- Si, complex formed by substitutional Pt and the Na interstitial, defect charge 0, electron spin 1/2, point symmetry ~C1: DFT-HSE06 (remark: the ground state is unsure) integrated spin density summed over all Na sites 0.01 electrons, integrated spin density summed over all Pt sites 0.21 electrons, integrated spin density summed over all Si sites 0.78 electrons